[TM] TaAg2Cu3 (P4mm, #99), at 8 GPa (remark: doubtful: the cell isn't fully relaxed): density of states within about 0.2 eV of the Fermi level = 0.504 states/eV per atom
[DFT (r2SCAN)] ordered Sn0.5Ge0.5 (P-6m2, #187), -1.5% uniaxial strain along [0001]: density of states within about 0.2 eV of the Fermi level = 0.033 states/eV per atom, energy relative to the unstrained cell = 2.494 meV/atom, uniaxial stress, positive in tension = -1.852 GPa
[LDA+SOC] Ca3Pt2Au (P4/mmm, #123): density of states within about 0.2 eV of the Fermi level = 0.377 states/eV per atom
[SOGGA] TaWMo2C4 (P3m1, #156): density of states within about 0.2 eV of the Fermi level = 0.335 states/eV per atom
[DFT-PBEsol] TaV2W3C3 (P3m1), on the lattice of TaNb2W3C3: density of states within about 0.2 eV of the Fermi level = 0.439 states/eV per atom
[SOGGA] Mo (Cccm): density of states within about 0.2 eV of the Fermi level = 1.081 states/eV per atom
[rMGGAC] AgInSb (Ima2, #46): density of states within about 0.2 eV of the Fermi level = 0.413 states/eV per atom
[HISS] SnZr3 (I4/mmm, #139): density of states within about 0.2 eV of the Fermi level = 0.619 states/eV per atom, mean Fermi velocity = 4.401 10⁵ m/s
[optB88-vdW] Nb2WMo3 (Cmm2): density of states within about 0.2 eV of the Fermi level = 0.592 states/eV per atom
[vdW-DF-C09] NaO3 (P21, #4): density of states within about 0.2 eV of the Fermi level = 1.132 states/eV per atom
[mBEEF] Sr2ZnSi3 (Cm), on the lattice of Sr2ZnAl3 (remark: doubtful: a control may not isolate what it is meant to, or may not be quite as described): density of states within about 0.2 eV of the Fermi level = 0.393 states/eV per atom
[DFT-PBEsol] Ta5V (P4/mmm, #123), +1.5% uniaxial strain along [110]: density of states within about 0.2 eV of the Fermi level = 1.432 states/eV per atom, energy relative to the unstrained cell = 2.114 meV/atom, uniaxial stress, positive in tension = 2.521 GPa
[WC] La2Cr2O3Se2 (I4/mmm) (remark: not the ground state): density of states within about 0.2 eV of the Fermi level = 0.352 states/eV per atom, spin polarisation near the Fermi level = 83.21 %, largest spin moment on one atom = 3.748 μB
[DFT-PBEsol] MgPd5Al4 (P4/mmm, #123): density of states within about 0.2 eV of the Fermi level = 0.340 states/eV per atom, shear modulus (Hill average) = 47.14 GPa, Young's modulus (Hill average) = 127.6 GPa, elastic constant C11 = 179.7 GPa, elastic constant C12 = 127.1 GPa, elastic constant C13 = 131.0 GPa
[DFT (LDA)] Ca3La2 (R-3m, #166): density of states within about 0.2 eV of the Fermi level = 1.477 states/eV per atom
[DFT (LDA)] BaCu2Si (P63/mmc, #194): density of states within about 0.2 eV of the Fermi level = 0.395 states/eV per atom